Q: What does GGA-PBEsol give for Zr2TiCo6Sn3 in Immm?
A: The E_mix (ref. ZrCo2Sn and TiCo2Sn, both Fm-3m) is 7.075 meV atom⁻¹, the Hill-averaged Poisson ratio is 0.297, the longitudinal wave velocity of the polycrystalline aggregate is 5.652 km/s, the speed of sound (shear waves, polycrystal) is 3.037 km/s and the Debye temperature from elastic constants is 414.3 K.